Simulation summary

NiOs2O6 (P42/mnm) was studied in r²SCAN+U, where its theoretical direct band gap equals 0.19 eV.